Simulation summary

Q: What does transition-state theory on r2SCAN+rVV10 give for bis(ethylcyclopentadienyl)ruthenium adsorbed on a full inhibitor layer of (dimethylamino)trimethylsilane (bound by SiMe3(NMe2) + H* → SiC3H9* + C2H7N; 2.8 per nm²) on a-SiO2 with a surface OH coverage of 4.1 per nm² (supercell area of 1.45 nm²) (remark: not checked against measurements; one patch of a glass that a learned potential made; the slab has a lower form; with estimated vibrations)?
A: The log10(k_des/s⁻¹) for molecular desorption at 150 °C is 11.8.